DFT results

Ge2BiSbTe5 (Cm), +1% biaxial strain in the (010) plane by GGA-PBE => longest Te–X distance (X = first-shell neighbor) 3.553 Å, strain component in the direction normal to (010) -0.097 %
Al4Se3Te3 (P2/m, #10), (001) in-plane biaxial strain of -1.5% by PBE+D3(BJ) => longest Te–X distance (X = first-shell neighbor) 2.851 Å, strain component in the direction normal to (001) 1.723 %
W4S3Se4Te (Cm, #8), -0.8% uniaxial deformation along [010] by r²SCAN+D3(BJ) => longest Te–X distance (X = first-shell neighbor) 2.701 Å, average lateral strain 0.140 %
BaTeSe (Fmmm, #69), (010) in-plane biaxial strain of -1% by GGA-PBEsol => longest Te–X distance (X = first-shell neighbor) 2.750 Å, strain component in the direction normal to (010) 0.429 %